Simulation summary

Calculations on a neutral Mg vacancy defect (Vac_{Mg}) in Mg3P4Sb2 [P-43m, no. 215] (36-atom supercell) with r2SCAN yield a density of states N(E) averaged over approximately E_F ± 0.4 eV of 0.270 states/eV per atom.
With r2SCAN, we obtain for a neutral Hf antisite on the Ni site (Hf_{Ni}) in As2HfNi4 [P42/mnm, no. 136] (28-atom supercell) a density of states N(E) averaged over approximately E_F ± 0.4 eV of 0.599 states/eV per atom.
With GFN1-xTB (tight binding), we obtain for a substitutional P impurity at the Se site (P_{Se}) in a sheet of niobium diselenide (NbSe2) (+0.5% in-plane biaxial strain, 4.17% P doping) a density of states N(E) averaged over approximately E_F ± 0.4 eV of 0.954 states/eV per atom.
Calculations on a neutral Se vacancy defect (Vac_{Se}) (site 3 of 5) in ordered Hf0.2Zr0.8Se2 [R-3m, no. 166] (45-atom supercell) with r2SCAN yield a density of states N(E) averaged over approximately E_F ± 0.4 eV of 0.317 states/eV per atom.
With PBEsol, we obtain for a substitutional Zn impurity at the Si site (Zn_{Si}) (4-fold site) in RhSi3Th [I4mm, no. 107] (1 in every 15 substituted) a density of states N(E) averaged over approximately E_F ± 0.4 eV of 0.384 states/eV per atom.
Calculations on InLi2Mg [I4/mmm, no. 139] with revTPSS yield a density of states N(E) averaged over approximately E_F ± 0.4 eV of 0.309 states/eV per atom.
Calculations on a substitutional As impurity at the Te site (As_{Te}) (site 3 of 5) in Ge2InSbTe5 [P3m1, no. 156] (1 in every 20 substituted) with r²SCAN+rVV10 yield a density of states N(E) averaged over approximately E_F ± 0.4 eV of 0.244 states/eV per atom.
With BLYP, we obtain for a neutral Co interstitial in fluorite-type CoSi2 [Fm-3m] (24-atom cell) a density of states N(E) averaged over approximately E_F ± 0.4 eV of 0.348 states/eV per atom.